crystal	system	theory	remark	result
reaction Ir(cod)* → Ir(cyclo[CCH2CH2CHCHCH2CH2CH])* + H* on Si-terminated IrSi(011) (axes b < a < c)	cod: 1,5-cyclooctadiene	optB88-vdW//rev-vdW-DF2	the same calculation in rev-vdW-DF2 missed its lab check	activation barrier from the adsorbed reactant 1.58 eV
cyclo[CCHCHCHCH]* + * → cyclo[CCCHCHCH]* + H* on IrAl(110) (Al/Ir-terminated)	-	rev-vdW-DF2	not checked against measurements	reaction energy (each species adsorbed separately) -0.34 eV